Task: estimate the r2SCAN, against HSE06's band edges result for the point defect H_{i} in CaMg5P4 (calcium magnesium phosphide) (P-3m1).
Answer: defect's donor level, below the conduction-band bottom 0.84 eV, defect's deepest level, from the nearer band edge 0.84 eV, defect's acceptor level, above the valence-band top 1.13 eV and formation energy of interstitial H⁺ at the valence-band top 0.64 eV

Q: What does r²SCAN give for the (211) surface of Nb6InBi (Pm-3) (remark: on (211), next to Nb)?
A: The barrier to splitting adsorbed H2O in r2SCAN is 0.36 eV, the energy of H2O's fragments side by side in r2SCAN is -2.57 eV and the transition-state energy for splitting H2O in r2SCAN is -0.598 eV.